Computed values

Crystal	Space group	Method	Remark	Heat of formation [eV/atom]
ordered Al0.625Ga0.375Sb0.5As0.5	#8	DFT-LDA	doubtful: it includes the strain energy of another functional's geometry	-0.1
NiV2S4	#12	MACE-MPA-0 (machine-learned potential)	-	-0.8
NaLa2TlSe4	#10	DFT (r2SCAN)	-	-1.8
BaSrGa4Te8	C222	MACE-MPA-0 (machine-learned potential)	-	-0.8